r2SCAN+rVV10 predicts that an O atom (in C2H3O2; bonded to C, and to Sn of the surface; one of 2 alike) of reacted acetic acid (split into C2H3O2 (on Sn) and H (on O)) on pristine rutile SnO2(110) (adsorbed at an areal density of 0.78/nm²) (remark: other products may be lower) has a bond distance R(O–C) of 1.27 Å, an O(adsorbate)-Sn(surface) bond distance of 2.12 Å and a z coordinate relative to the highest non-hydrogen atom of the slab without adsorbate of 0.6 Å. r2SCAN+rVV10 gives an O atom (bonded to C and Si, and to Cu of the surface) of intact adsorbed SiPh(OMe)3 on bare Cu(111) (coverage 0.67 per nm²) a bond distance R(O–C) of 1.44 Å, a bond distance R(O–Si) of 1.63 Å, an O(adsorbate)-Cu(surface) bond distance of 2.33 Å and a z coordinate relative to the highest non-hydrogen atom of the slab without adsorbate of 2.4 Å. r2SCAN+rVV10 gives an O atom (in C5H9O2; bonded to C, and to Si of the surface; accepting an H bond from O) of reacted acetylacetone (enol) (turned into C5H9O2 (with H from the slab, on Si)) on α-cristobalite SiO2(101) bearing 4.9 Si-H bonds per nm² (adsorbed at an areal density of 0.61/nm²) (remark: other products may be lower) a bond distance R(O–C) of 1.46 Å, an O(adsorbate)-Si(surface) bond distance of 1.62 Å, a H-to-acceptor distance in the hydrogen bond received from oxygen of 1.87 Å and a z coordinate relative to the highest non-hydrogen atom of the slab without adsorbate of 1.0 Å. PBEsol at r2SCAN's lattice predicts that Sc on Si's site next to interstitial O in 4H-SiC in P63mc (4H polytype, charge 0, Cs symmetry) has a d(O–C) at the defect of 1.368 Å. r2SCAN+rVV10 predicts that an O atom (in CHO2; bonded to C; accepting an H bond from N) of the adsorbed product of the step NH2* + HCOOH → O2CH* + NH3 on β-Si3N4(10-10) surface with 4.5 NH2 and 4.5 NH groups per nm² (adsorbed at an areal density of 0.76/nm²) (remark: the product may have lower forms) has a bond distance R(O–C) of 1.21 Å, a H-to-acceptor distance in the hydrogen bond received from nitrogen of 2.24 Å and a z coordinate relative to the highest non-hydrogen atom of the slab without adsorbate of 0.5 Å. r2SCAN+rVV10 predicts that an O atom (bonded to C; accepting an H bond from O) of intact adsorbed hexafluoroacetylacetone (enol) on bare, unpassivated (111) Cu2O (adsorbed at an areal density of 0.81/nm²) (remark: another termination may be more stable; the surface is metastable, as it has a lower form; includes a rearrangement of the slab; at best metastable, as a reacted form is lower) has a bond distance R(O–C) of 1.24 Å, a H-to-acceptor distance in the hydrogen bond received from oxygen of 1.61 Å and a z coordinate relative to the highest non-hydrogen atom of the slab without adsorbate of 2.1 Å. r2SCAN+rVV10 gives an O atom (in CH3O; bonded to C, and to 3 Ta of the surface) of reacted MeOH (split into CH3O (on Ta) and H (on Ta)) on bare θ-TaN(0001), ending in Ta (adsorbed at an areal density of 1.12/nm²) (remark: the surface is metastable, as it has a lower form; other products may be lower) a bond distance R(O–C) of 1.45 Å, a shortest adsorbate–surface O–Ta distance of 2.07 Å, a longest adsorbate–surface O–Ta bond of 2.26 Å and a z coordinate relative to the highest non-hydrogen atom of the slab without adsorbate of 1.4 Å. r2SCAN+rVV10 gives an O atom (in C12H10Co2O6; bonded to C; 4.1 Å above the adsorbate-free surface's top heavy atom) of reacted dicobalt hexacarbonyl tert-butylacetylene (rearranged) on bare, unpassivated (10-10) AlN (adsorbed at an areal density of 0.59/nm²) (remark: other products may be lower) a bond distance R(O–C) of 1.14 Å. r2SCAN+rVV10 predicts that an O atom (in CO2; bonded to C, and to Hf of the surface) of reacted CO2 (turned into CH2NO2 (with NH2 from the slab, on Hf)) on amine-functionalized monoclinic HfO2(001) bearing 3.8 bridging NH2 and 3.8 bridging OH groups per square nanometer (adsorbed at an areal density of 0.95/nm²) (remark: the surface is metastable, as it has a lower form; other products may be lower) has a bond distance R(O–C) of 1.25 Å, an O(adsorbate)-Hf(surface) bond distance of 2.42 Å and a z coordinate relative to the highest non-hydrogen atom of the slab without adsorbate of 1.1 Å.